DFT-HSE06 predicts that diffusion of interstitial vanadium in cassiterite (SnO2) (path: the lowest for long-range travel along one line, charge +3) (remark: the supercell may bias an open shell's anisotropy; not checked against measurements) has a rate of change of the diffusion barrier with equibiaxial tensile strain in the (001) plane of -53 meV/% and a slope of the hopping barrier versus tensile strain for uniaxial loading along [100] of -11 meV/%. DFT-HSE06 gives vacancy-mediated S diffusion on the Si sublattice in 4H-SiC [P6_3mc] (path: the lowest for long-range travel within one plane, charge +1) (remark: a rival form or path lies close; the supercell may bias an open shell's anisotropy; not checked against measurements) a rate of change of the diffusion barrier with equibiaxial tensile strain in the (001) plane of -258 meV/%, a min. dE_m/dε over orientations (uniaxial stress ∥ [100], tensile ε > 0) of -199 meV/% and a (∂Em/∂ε)_max over orientations, uniaxial stress along [100], tension positive of 76 meV/%. DD-r2SCAN gives Co migration by the interstitial mechanism in HfSiO4 [I41/amd] (path: the lowest for long-range travel along one line, charge 0) (remark: a rival form or path lies close; the supercell may bias an open shell's anisotropy; not checked against measurements) a rate of change of the diffusion barrier with equibiaxial tensile strain in the (001) plane of -63 meV/%, a min. dE_m/dε over orientations (uniaxial stress ∥ [100], tensile ε > 0) of -54 meV/% and a (∂Em/∂ε)_max over orientations, uniaxial stress along [100], tension positive of -6 meV/%. DFT-HSE06 gives diffusion of interstitial Fe in theta-Al2O3 (path: the lowest for long-range travel along one line, charge +3) (remark: a rival form or path lies close; the supercell may bias an open shell's anisotropy; not checked against measurements) a rate of change of the diffusion barrier with equibiaxial tensile strain in the (001) plane of -26 meV/% and a slope of the hopping barrier versus tensile strain for uniaxial loading along [100] of 0 meV/%.